DFT results

the (001) Al5Ru6W surface (Cmmm) (terminated by 3 Ru over WAl2) was studied in DFT-r2SCAN, where its work function equals 4.09 eV.
In2O12W3 (Pbcn) was studied in DFT-r2SCAN, where its energy of formation equals -2.17 eV/atom.
The (11-2) surface of Cu2CdGeSeS3 (Cm) (ending in Cu over S, from the bulk band edges) was studied in DFT-r2SCAN, where its ionization energy equals 5.19 eV.
Within r2SCAN with HSE06 band edges, C_O in O4Sn3 (P42/mbc) (Wyckoff position 8h (0.1, 0.62, 0)) (remark: further charges may be stable) is found to have a transition level above valence band (-1/-2) of 1.41 eV and a transition level below conduction band (-1/-2) of 0.95 eV.
The (001) surface of C2H3CuN4S (P21/c) (ending in half a plane of N over H, from the bulk band edges) was studied in r2SCAN+rVV10, where its electron affinity equals 3.43 eV.
Within r2SCAN+U, the (101) surface of Sr2CoGe2O7 (P-421m) (ending in O (out of GeO) over Sr, O, O, Ge (out of GeO) and O, from the bulk band edges) is found to have an electron affinity of 2.29 eV.
the (20-1) Ba2In2O5 surface (C2/c) (terminated by half a layer of In over O and, on the other side, terminated by half a layer of In over BaO2) was studied in DFT-r2SCAN, where its mean surface energy equals 0.98 J/m² and its mean tensile surface stress averaged over directions equals 0.8 N/m.
The (100) surface of Ba2BiAlS5 (Cmc21) (ending in Ba2BiAlS5 over Ba2BiAlS5, from the bulk band edges) was studied in r2SCAN+rVV10, where its electron affinity equals 2.65 eV.
Within DFT-HSE06, the (01-12) ternary skutterudite Ge3Rh2Se3 surface (R-3) (terminated by half a layer of Rh4Ge2Se2 over 2 Se, from the bulk band edges) is found to have an ionization energy of 4.70 eV.
Within DFT-r2SCAN, the (101) MgO4RhSc surface (Imma) (terminated by half a layer of Sc over Mg) is found to have an outer atoms move out from slab middle (Sc) of -0.31 Å.
Within r2SCAN+U, CO5Ti4 (C2/m) is found to have a volume of 10.9 Å³/atom.
V_Cl (q = 0) in rock-salt ClLi (neutral, unpaired electrons: 1) was studied in RPA+ on HSE06's orbitals (remark: this method missed its lab check), where its formation energy (against half a free Cl2 molecule) equals 5.18 eV.
Within DFT-HSE06, the (010) surface of InGaBr4 (P2/c) (ending in In over 2 Br and 4 Br, from the bulk band edges) is found to have an electron affinity of 2.58 eV.
Within r2SCAN+U, CoAl4B2O10 (P21/c) is found to have a computed least direct gap of 3.83 eV.
Within DFT-r2SCAN, CaO3Sr2 (P-3m1) is found to have an energy of formation of -3.03 eV/atom.
Within DFT-HSE06, the (001) CuHfS4Y surface (Imma) (terminated by Hf2S4 over Cu, from the bulk band edges) is found to have an electron affinity of 4.94 eV.